Calculated properties

Ag2PO4 in P21/m; DFT-r2SCAN; magnetisation 0.11 T; spin polarisation at Fermi level -84 %
Cr2BiNa3S6 in No. 12; DFT-r2SCAN; magnetisation 0.29 T
CrRbGe2Cl8 in No. 147; r²SCAN+U+rVV10; magnetisation 0.11 T
Na2CuCoF6 in P21/c; r²SCAN+U; magnetisation 0.20 T
Zr3Zn2O in P4132; DFT-r2SCAN; magnetisation 0.076 T; spin polarisation at Fermi level 7 %
Fe2YGe2 in No. 139; DFT-r2SCAN; magnetisation 0.74 T; spin polarisation at Fermi level -4 %
NpTl2Li2S4 in No. 12; DFT-r2SCAN; magnetisation 0.17 T
Au2Pd9Co in No. 123; DFT-r2SCAN; magnetisation 0.29 T; spin polarisation at Fermi level -40 %
Fe3Ba4O10 in No. 64; r²SCAN+U; magnetisation 0.29 T
IrNiPu in No. 74; DFT-r2SCAN; magnetisation 1.15 T; spin polarisation at Fermi level 43 %
FeNiCuF6 in No. 102; r²SCAN+U; magnetisation 0.34 T
Al2Co9V in No. 123; DFT-r2SCAN; magnetisation 0.96 T; spin polarisation at Fermi level -40 %
Co3CaP2 in No. 12; DFT-r2SCAN; magnetisation 0.036 T; spin polarisation at Fermi level 10 %
AlSr2S8O28 in No. 14; DFT-r2SCAN; magnetisation 0.021 T; spin polarisation at Fermi level -72 %
Rb2Mn2USe6 in C2/m; r²SCAN+rVV10; magnetisation 0.37 T; spin polarisation at Fermi level 100 %
AlPd6Ti5 in No. 71; DFT-r2SCAN; magnetisation 0.27 T; spin polarisation at Fermi level 34 %
PdCo2 in No. 139; DFT-r2SCAN; magnetisation 1.32 T; spin polarisation at Fermi level -65 %
ordered ScGa0.75Al0.25 in No. 25; DFT-r2SCAN; magnetisation 0.052 T; spin polarisation at Fermi level 15 %
CrPtCoO6 in No. 15; r²SCAN+U; magnetisation 0.38 T; spin polarisation at Fermi level -100 %
Cr3HfGe2 in No. 194; DFT-r2SCAN; magnetisation 0.25 T; spin polarisation at Fermi level -99 %
Rh2CaSr7O12 in No. 155; DFT-r2SCAN; magnetisation 0.073 T
VMnTlF6 in No. 5; r²SCAN+U; magnetisation 0.53 T
Ti4FeIr5 in P4/mmm; DFT-r2SCAN; magnetisation 0.28 T; spin polarisation at Fermi level -15 %
copper(II) chloroaluminate in No. 14; r²SCAN+U+rVV10; magnetisation 0.042 T
VCr2Tl2Se6 in No. 12; DFT-r2SCAN; magnetisation 0.31 T; spin polarisation at Fermi level 77 %
chromium(III) nitride in No. 216; DFT-r2SCAN; magnetisation 1.17 T; spin polarisation at Fermi level -3 %
Cu2TlK2Cl6 in No. 2; r²SCAN+rVV10; magnetisation 0.039 T; spin polarisation at Fermi level -100 %
Y5In2Bi2 in Cmce; r²SCAN+rVV10; magnetisation 0.042 T; spin polarisation at Fermi level 70 %
MoFeNi2 in I4/mmm; DFT-r2SCAN; magnetisation 0.42 T; spin polarisation at Fermi level -28 %
AgMnY2 in No. 123; DFT-r2SCAN; magnetisation 0.46 T; spin polarisation at Fermi level -26 %
MnCoSe4 in No. 10; r²SCAN+rVV10; magnetisation 0.26 T; spin polarisation at Fermi level 16 %
TiSrCsBr6 in No. 1; r²SCAN+U+rVV10; magnetisation 0.039 T